First-principles data

| Compound | Symmetry | Case | Theory | E_vac − E_F [eV] |
|---|---|---|---|---|
| CaCu6Ge2 | No. 123 | (112) facet | r2SCAN meta-GGA | 4.41 |
| BaTaO3 | No. 221 | (210) facet | r2SCAN meta-GGA | 2.13 |
| Ca3Hg2 | P4/mbm | (211) surface | r2SCAN meta-GGA | 3.02 |
| TiMo5 | C2/m | (11-2) surface | r2SCAN meta-GGA | 4.54 |
| Fe8Co2Ga | No. 12 | (101) facet | r2SCAN meta-GGA | 3.89 |
| Pm2YSi2 | No. 127 | (111) facet | r2SCAN meta-GGA | 3.64 |
| LaPtGe2 | No. 63 | (001) facet | r2SCAN meta-GGA | 3.85 |
| SrPd2Si2 | I4/mmm | (112) surface | r2SCAN meta-GGA | 3.67 |
| LaGaBi2 | No. 191 | (10-10) facet | r2SCAN+rVV10 | 3.73 |
| Mn5Co6Ga | No. 65 | (132) facet | r2SCAN meta-GGA | 4.44 |
| YCu6Ge2 | No. 123 | (102) facet | r2SCAN meta-GGA | 4.19 |
| HfZrN2 | No. 123 | (210) facet | r2SCAN meta-GGA | 2.43 |
| Y2Mo3Si4 | P21/c | (30-2) surface | r2SCAN meta-GGA | 3.71 |
| YAl2Si2 | No. 164 | (10-11) facet | r2SCAN meta-GGA | 3.48 |
| Cu2GeTe3 | No. 44 | (010) facet | r2SCAN+rVV10 | 4.68 |
| TiNb2C2 | C2/c | (11-1) surface | r2SCAN meta-GGA | 3.42 |
| Nb5Al2C3 | No. 166 | (01-18) facet | r2SCAN meta-GGA | 3.59 |
| Y8CN3 | R-3m | (0001) surface | r2SCAN meta-GGA | 3.84 |
| MnFeGa | No. 62 | (001) facet | r2SCAN meta-GGA | 4.17 |
| Hf3Ta2Ge3 | No. 193 | (11-22) facet | r2SCAN+rVV10 | 4.05 |
| B20 RuSi | - | (100) facet | r2SCAN meta-GGA | 4.61 |
| LiCu3 | No. 139 | (213) facet | r2SCAN meta-GGA | 3.68 |
| SrMg5Si2 | No. 71 | (103) facet | r2SCAN meta-GGA | 3.90 |
| Zr5GaSn3 | No. 193 | (11-22) facet | r2SCAN meta-GGA | 3.97 |
| ScFeGe | No. 189 | (10-10) facet | r2SCAN meta-GGA | 3.14 |
| Zr5CuBi3 | No. 193 | (0001) facet | r2SCAN+rVV10 | 3.40 |
| Ti3V2Ge3 | P63/mcm | (11-22) surface | r2SCAN meta-GGA | 4.17 |
| Zr3Ga5 | No. 63 | (110) facet | r2SCAN meta-GGA | 4.18 |
| ScCu2Al | Fm-3m | (110) surface | r2SCAN meta-GGA | 3.83 |
| TiW | No. 65 | (111) facet | r2SCAN meta-GGA | 4.60 |
| Nb2Mo | No. 139 | (110) facet | r2SCAN meta-GGA | 4.49 |
| Cu2TeCl | No. 122 | (110) facet | r2SCAN+rVV10 | 5.36 |